{"formula": "trigonal V5Mo", "sg": "P-3m1, trigonal", "xc": "Meep, on r2SCAN", "polarization extinction ratio (PER) of the wire grid at 365 nm [dB]": 44.5, "wire-grid transmission for the passed polarisation at 365 nm [%]": 62}
{"formula": "orthorhombic BeVS3", "sg": "Cmc21, orthorhombic", "xc": "time-dependent r2SCAN", "energy of the dominant peak in the electron energy-loss spectrum from time-dependent DFT [eV]": 19.6}
{"formula": "ZrTaN", "sg": "P4/nmm", "xc": "r²SCAN", "intermediate-to-maximum principal plasma frequency ratio": 1, "flat-surface absorptance averaged over the solar spectrum [%]": 41, "daylight transmittance at a film thickness of 200 nm [%]": 0.00, "plasmonic figure of merit −ε′/ε″ at 555 nm": 0.32, "optical reflectance for 555 nm light [%]": 54, "polarization contrast in reflectance at 555 nm [points]": 7}
{"formula": "AlVO4", "sg": "P3121", "xc": "r²SCAN", "cell volume per atom [Å^3/atom]": 15.5}